First-principles data

Compound  System  Method  Remark  Ga 2p3/2 CLS relative to the substrate component [eV]
bare β-Ga2O3 (010) surface  surface Ga atom (bonded to 3 O, and to O of the adsorbate; 0.1 Å above the adsorbate-free surface's top heavy atom) beside intact adsorbed hexafluoroacetylacetone (enol), surface coverage 0.73 nm⁻²  HSE06 ΔSCF on r2SCAN+rVV10 geometries  its lab check passed, but had no case like this; the surface is metastable, as it has a lower form; at best metastable, as a reacted form is lower; a bond of the surface opens  0.47